{"compound": "Hg2AlIn7Sb8Te2", "space_group": "Pm", "method": "DFT-r2SCAN", "energy of mixing from HgIn4Sb4Te and HgAl4Sb4Te in the R3m structure [meV/atom]": 4.776}